First-principles data

formula  system  theory  remark  O 1s binding energy shift in the initial-state approximation, relative to the O mean in the pristine film [eV]  initial-state chemical shift of the O 1s XPS binding energy from the same atom's defect-free value [eV]
In-Ga-Zn oxide (amorphous, 1:3:6 metal atomic ratio)  O atom (bonded to 2 Ga and 1 Zn; 3.86 Å from the defect) at an O vacancy (charge +2; the missing O was bonded to 4 Zn; nearest metals Zn at 2.4 Å, Zn at 2.8 Å, Zn at 3.0 Å, Zn at 3.1 Å and Ga at 3.6 Å)  r²SCAN  not checked against measurements; a learned potential made the glass; includes a lasting rearrangement of the glass; without the cell's charged background, about 0.2 eV higher per unit of positive charge; with the core hole its sign may differ  0.06  0.15
amorphous Ga-Zn mixed oxide with a molar Ga-to-Zn ratio of 1:1  O atom (bonded to 2 Ga and 1 Zn; 2.83 Å from the defect) at an O vacancy holding one H (charge -1; as H on metal; the missing O was bonded to 1 Ga and 2 Zn; nearest metals Zn at 1.5 Å, Zn at 2.1 Å, Ga at 2.7 Å, Ga at 2.9 Å and Ga at 3.4 Å)  r²SCAN  not checked against measurements; a learned potential made the glass; metals trap two of the electrons; without the cell's charged background, about 0.2 eV higher per unit of positive charge; with the core hole its sign may differ  -0.46  -0.43
In-Ga-Zn oxide (amorphous, 1:4:1 metal atomic ratio)  O atom (bonded to 3 Ga; 2.62 Å from the defect) at an O vacancy (charge +2; the missing O was bonded to 1 In and 2 Ga; nearest metals In at 1.8 Å, Ga at 2.2 Å, Ga at 2.5 Å, In at 3.2 Å and Ga at 3.5 Å)  r²SCAN  not checked against measurements; a learned potential made the glass; includes a lasting rearrangement of the glass; without the cell's charged background, about 0.2 eV higher per unit of positive charge; with the core hole its sign may differ  0.02  0.34
amorphous In-Ga-Zn oxide (In:Ga:Zn = 1:1:2)  O atom (bonded to 4 Zn; 3.06 Å from the defect) at an O vacancy holding one H (charge +1; as H on metal; the missing O was bonded to 2 Ga and 1 Zn; nearest metals Ga at 1.7 Å, Zn at 2.1 Å, Ga at 2.4 Å, Zn at 3.5 Å and Zn at 3.6 Å)  r²SCAN  not checked against measurements; a learned potential made the glass; without the cell's charged background, about 0.2 eV higher per unit of positive charge; with the core hole its sign may differ  0.20  0.18
amorphous In-Ga oxide (In:Ga = 1:2)  O atom (bonded to 2 Ga; 3.37 Å from the defect) at interstitial H (charge -1; as H on metal; nearest metals Ga at 1.8 Å, In at 2.1 Å, In at 2.4 Å, In at 3.3 Å and Ga at 3.5 Å)  r²SCAN  not checked against measurements; a learned potential made the glass; usually not the lowest form at this charge; includes a lasting rearrangement of the glass; without the cell's charged background, about 0.2 eV higher per unit of positive charge; with the core hole its sign may differ  -1.00  -0.03
InGaZnO4 (amorphous, quench rate = 270 K/ps)  O atom (bonded to 1 In, 1 Ga and 2 Zn; 2.62 Å from the defect) at an O vacancy with one H 4.0 Å away (charge +1; as H on metal; the missing O was bonded to 1 In and 2 Zn; the metals nearest to the vacant site are Zn at 1.8 Å, In at 2.2 Å, Zn at 2.3 Å, In at 2.8 Å and Ga at 3.1 Å)  r²SCAN  not checked against measurements; a learned potential made the glass; includes a lasting rearrangement of the glass; without the cell's charged background, about 0.2 eV higher per unit of positive charge; with the core hole its sign may differ  0.23  -0.13
In-Ga-Zn oxide (amorphous, 2:1:3 metal atomic ratio)  O atom (neighbours Ga at 1.87 Å (which has 4 O), Ga at 1.92 Å (4 O), Zn at 2.00 Å (4 O); 1.8 Å from the defect) at an O vacancy (charge +2; the missing O was bonded to 1 In, 1 Ga and 2 Zn; nearest metals Zn at 2.2 Å, Ga at 2.3 Å, Zn at 2.4 Å, In at 2.6 Å and Zn at 3.4 Å)  r²SCAN  not checked against measurements; a learned potential made the glass; without the cell's charged background, about 0.2 eV higher per unit of positive charge; with the core hole its sign may differ  0.41  0.67
amorphous In-Ga oxide (In:Ga = 1:1)  O atom (neighbours Ga at 1.88 Å (which has 4 O), Ga at 1.89 Å (5 O), Ga at 1.92 Å (4 O); 2.36 Å from the defect) at interstitial H (charge -1; as H on metal; nearest metals Ga at 1.7 Å, Ga at 2.0 Å, In at 3.1 Å, In at 3.1 Å and In at 3.3 Å)  r²SCAN  not checked against measurements; a learned potential made the glass; usually not the lowest form at this charge; without the cell's charged background, about 0.2 eV higher per unit of positive charge; with the core hole its sign may differ  0.26  -0.65